| Compound | Space group | Functional | Remark | Mixing enthalpy with respect to C2/m Na2Li2ZrO4 and C2/m Ag2Li2ZrO4 [meV atom⁻¹] |
|---|---|---|---|---|
| ZrLi2AgNaO4 | Cm | DFT-HSE06 | doubtful: it includes the strain energy of another functional's geometry | 0.407 |